Cd8S6SeTe in Pm, #6 by r²SCAN → volume 27 Å³/atom